DFT (PBEsol) predicts that a (100) film of Al₈Cu (about 8 Å thick ({110} on the underlying cubic axes), with Ga for the outermost Al) has a nearest-neighbor distance averaged over all atoms of 2.630 Å, a distance between the outermost atomic planes of 6.771 Å and a nearest-neighbor distance between a substituted site and the rest of the film of 2.677 Å.
r2SCAN meta-GGA predicts that the neutral O vacancy (VO) (4-fold site) in Cu₂O₅Ru [C2/m, monoclinic] (32-atom cell, from the pure elements) has a formation enthalpy of 1.8 eV.